Calculated properties

Compound	Space group	Theory	Remark	net spin moment [μB per atom]
CdPtO2(OH)2	#12	r²SCAN	-	0.00
KNb13Bi2	#129	r²SCAN+rVV10	-	0.00
Li7Sr8Mg3Ga8Al14N31	#1	r²SCAN	-	0.00
YPt2Cu6Au4	#71	r²SCAN	-	0.00
ordered HgIn0.5Ga0.5	#122	r²SCAN+rVV10	-	0.00
ScOF	#123	r²SCAN+rVV10	-	0.00
La8Ti7TcSb8O48	#149	r²SCAN	the magnetic order is undecided	0.04
SrMg2N2	#12	r²SCAN	-	0.00
Li2MoO4	#122	r²SCAN	-	0.00
Ti4Mn3Fe3Ni2	#187	r²SCAN	-	1.03
SrBi12Sc10ZrO36	P1	r²SCAN	-	0.00
monoclinic NbO(PO4)	-	HSE06	-	0.00